DFT results

## vacant O site near the boundary between Al₂O₃ and Al₀.₂₅Ga₀.₇₅N(0001), a-Al₂O₃/Al₀.₂₅Ga₀.₇₅N(0001) Ga-face, interface 1, 2.7 Å into the a-Al₂O₃, site bonded to 4 Al, EF = E_VBM(Al₀.₂₅Ga₀.₇₅N), O₂ molecule reference
r²SCAN results
remark: one site in one model; not checked against measurements
ΔEf, charge state +1: 3.81 eV

## single Ir atom adsorbed on Ir(211) with 16.4 preadsorbed B atoms per nm², in-plane cell area 1.09 nm²
rev-vdW-DF2 results
remark: this method missed its lab check on clean surfaces; the surface itself rearranges; an adsorbed state may be short-lived
ΔEf (reference: Ir(s)): -0.27 eV
change in adsorption energy relative to the clean surface (positive = weaker binding): -0.79 eV

## Al(CH3)2ClF adsorbed on Al-terminated Al3Ta(110)
optB88-vdW//rev-vdW-DF2 results
remark: the same calculation in rev-vdW-DF2 missed its lab check
formation energy relative to Al(s), CH₄(g), HCl(g), HF(g) and H₂(g): -3.72 eV

## CH₃NC(CH₃)(O)O_ads on copper (111)
optB88-vdW//rev-vdW-DF2 results
remark: the same calculation in rev-vdW-DF2 missed its lab check; some starts fell apart, so it may be short-lived
formation energy referenced to gas-phase CH₄, NH₃, H₂O and H₂: 4.29 eV

## CH3CH adsorbed on Ru(0001)
r2SCAN+rVV10//rev-vdW-DF2 results
remark: the same calculation in rev-vdW-DF2 missed its lab check
formation energy ΔEf with respect to gaseous CH₄ and H₂: 0.95 eV

## CH2C(CH)CH2 adsorbed on Al/Ir-terminated IrAl(110)
RPBE//rev-vdW-DF2 results
remark: the same calculation in rev-vdW-DF2 missed its lab check
formation energy ΔEf with respect to gaseous CH₄ and H₂: 5.57 eV

## NH₂ adsorbed on C49 TiSi₂(021) with Si termination (a < c < b setting)
optB88-vdW//rev-vdW-DF2 results
remark: the same calculation in rev-vdW-DF2 missed its lab check
formation energy ΔEf with respect to gaseous NH₃ and H₂: -1.40 eV

## Ni(PF₃) on (010)-oriented NiSi with a mixed Ni/Si terminating layer (crystal axes chosen so that b < a < c)
RPBE//rev-vdW-DF2 results
remark: the same calculation in rev-vdW-DF2 missed its lab check
ΔE_form (ref. Ni(s), HF(g), PH₃(g), H₂(g)): -2.48 eV

## Mo(C₂H₅)F₄_ads on molybdenum (110)
RPBE//rev-vdW-DF2 results
remark: the same calculation in rev-vdW-DF2 missed its lab check; some starts fell apart, so it may be short-lived
ΔE_form (ref. Mo(s), CH₄(g), HF(g), H₂(g)): -0.77 eV

## near-interface carbon interstitial in SiO₂/4H-SiC(11̄00), 0.2 Å into the 4H-SiC from interface 1, bonded to 1 C + 1 O at charge +2, bonded to 1 C + 1 O + 1 Si at charge -4, Fermi level at the VBM of 4H-SiC, against graphite
HISS results
remark: one site in one model; includes a wider rearrangement of the stack; probably a metastable form; not checked against measurements
ΔEf, charge state 0: 1.29 eV

## interstitial F in amorphous In-Ga-Zn oxide (In:Ga:Zn = 1:1:2), at a site where it rests at charge -1 as a fluoride ion, with F bonded to In at 2.14 Å, In at 2.17 Å, Fermi level at the conduction band minimum, against ½F2
DD-PBE0 results
remark: a learned potential made the glass; not checked against measurements; one site in one model
ΔEf (charge -1): -3.92 eV

## single N-for-O substitution in an amorphous InGaZnO₄ model obtained by cooling at 3 K ps⁻¹, O site with d(O–Ga) = 1.88 Å, d(O–Zn) = 2.02, 2.10 Å and d(O–In) = 2.29 Å in the defect-free cell, εF at CBM, μ = ½E(N₂) and ½E(O₂)
HISS results
remark: a learned potential made the glass; not checked against measurements, and a related check on crystals missed; one site in one model
ΔEf (charge -1): 3.47 eV

## an O vacancy near the interface of amorphous Al2O3 on amorphous InGaZn4O7, 6.4 Å into the amorphous InGaZn4O7 from interface 1, at a site bonded to 1 Ga + 1 In + 2 Zn, Fermi level at the VBM of amorphous InGaZn4O7, against O2 molecules
HSE results
remark: one site in one model; not converged with the cell's size; a lower structure may be missing; not checked against measurements
ΔEf, charge state +2: -1.14 eV

## oxygen interstitial defect in a-Ga-Zn-O, Ga/Zn = 5/1, at a site where it rests at charge 0 as a peroxide ion, with O bonded to Ga at 1.87 Å, and O bonded to Ga at 1.87 Å, Ga at 2.11 Å, Fermi level at the conduction band minimum, against ½O2
HSE06 (relaxed in HSE06) results
remark: a learned potential made the glass; not checked against measurements, and a related check on crystals missed; one site in one model; includes a lasting rearrangement of the glass
ΔEf (charge -1): -0.20 eV
ΔEf (charge -2): -2.48 eV

## SiH₂* on Si-terminated TiSi(210) (cell axes b < c < a)
optB88-vdW//rev-vdW-DF2 results
remark: the same calculation in rev-vdW-DF2 missed its lab check
formation energy ΔEf with respect to gaseous SiH₄ and H₂: -0.53 eV

## oxygen interstitial defect in a-In-Ga-O, In/Ga = 1/1, at a site where it rests at charge 0 as a peroxide ion, with O bonded to Ga at 1.96 Å, Ga at 2.01 Å, and O bonded to Ga at 1.89 Å, Fermi level at the conduction band minimum, against ½O2
DD-PBE0 results
remark: a learned potential made the glass; not checked against measurements, and a related check on crystals missed; a single hole may be bound too weakly; one site in one model
ΔEf (charge -1): 0.08 eV

## Cl on O's site in amorphous Ga-Zn oxide (Ga:Zn = 1:5), at an O site originally bonded to Zn at 1.96 Å, Zn at 2.00 Å, Zn at 2.02 Å, Zn at 2.03 Å, Fermi level at the conduction band minimum, against ½Cl2 and ½O2
HISS results
remark: a learned potential made the glass; not checked against measurements; one site in one model; the ion has left its site, so it's more like an interstitial near a neutral vacancy
ΔEf (charge -1): 3.29 eV

## SiHSiH_ads on rhodium (111)
RPBE//rev-vdW-DF2 results
remark: the same calculation in rev-vdW-DF2 missed its lab check; some starts fell apart, so it may be short-lived
formation energy ΔEf with respect to gaseous SiH₄ and H₂: -2.35 eV

## interstitial O₂ in an amorphous In–Ga–Zn oxide with atomic ratio In:Ga:Zn = 1:4:1, adjacent to a void, where the 0 charge state is a spin-triplet O₂ molecule with one O coordinated to Zn at 2.44 Å and the other to no cation, EF at the conduction band edge, with respect to gaseous O₂
HISS results
remark: a learned potential made the glass; not checked against measurements, and a related check on crystals missed; without dispersion; one site in one model
ΔEf (charge 0): 1.65 eV
ΔEf (charge -1): 0.61 eV
ΔEf (charge -2): -1.11 eV

## Al(C2H5)Cp adsorbed on Al/Rh-terminated RhAl(110)
rev-vdW-DF2 results
remark: this method missed its lab check
E_form (ref. Al(s), CH₄(g), H₂(g)): 4.63 eV

## CH₃N adspecies on the Si termination of Mo₅Si₃(110)
optB88-vdW//rev-vdW-DF2 results
remark: the same calculation in rev-vdW-DF2 missed its lab check
reaction energy to form it from the gases CH₄, NH₃ and H₂: -0.27 eV

## Cu(acac) adsorbed on Al-terminated θ-CuAl2(001) precovered with 10.9 O per nm², 1.83 nm² cell, acac: acetylacetonate
rev-vdW-DF2 results
remark: this method missed its lab check on clean surfaces; the surface itself rearranges; a bond is so stretched that an adsorbate may be little more than its pieces; the layer rearranges into a higher form than its reference, and a lower one may exist; an adsorbed state may be short-lived; the layer has a lower arrangement that the search missed
ΔE_form (ref. Cu(s), CH₄(g), H₂O(g), H₂(g)): 3.41 eV

## CHCHCHCHCHCH adsorbed on Al-terminated γ-TiAl(110)
rev-vdW-DF2 results
remark: this method missed its lab check
formation energy ΔEf with respect to gaseous CH₄ and H₂: 6.29 eV

## one N atom replacing one O atom in amorphous In-Ga-Zn oxide (In:Ga:Zn atomic ratio 3:2:1), O site with Ga–O = 1.97 Å and In–O = 2.12, 2.19, 2.22 Å before defect formation, EF = E_CBM, chemical potentials from ½N₂ and ½O₂
DD-PBE0 results
remark: a learned potential made the glass; not checked against measurements, and a related check on crystals missed; a single hole may be bound too weakly; one site in one model
ΔEf (charge 0): 4.73 eV